Computed values

| Formula | Symmetry | Method | Remark | Result |
|---|---|---|---|---|
| CuAg₃I₄ | P-43m | DFT (PBEsol) | doubtful | mean electronic relative permittivity 5.924; long-wavelength refractive index (mean over directions) 2.434 |
| K2PdH4 | I4/mmm | DFT (PBE) | - | mean electronic relative permittivity 2.885; long-wavelength refractive index (mean over directions) 1.698; birefringence (extraordinary less ordinary index) -0.060 |
| MgZn₃F₈ | Immm | DFT (PBEsol) | - | mean electronic relative permittivity 2.449; long-wavelength refractive index (mean over directions) 1.565 |
| Cs₃RbF₄ | Pm-3m | DFT (r2SCAN) | - | mean electronic relative permittivity 2.219; long-wavelength refractive index (mean over directions) 1.490; birefringence (extraordinary less ordinary index) 0.000 |
| CsRbPtCl₃Br₃ | R3m | r2SCAN+D3(BJ) | - | mean electronic relative permittivity 3.112 |
| NaLi₃F₄ | Pm-3m | DFT (PBE) | - | mean electronic relative permittivity 1.986; long-wavelength refractive index (mean over directions) 1.409; birefringence (extraordinary less ordinary index) 0.000 |
| ZnInGaTe₄ | I-4 | DFT (PBE) | doubtful | mean electronic relative permittivity 10.56; long-wavelength refractive index (mean over directions) 3.249 |
| CdZn₅S₃Se₃ | P3m1 | DFT (PBEsol) | doubtful | mean electronic relative permittivity 6.968; long-wavelength refractive index (mean over directions) 2.640 |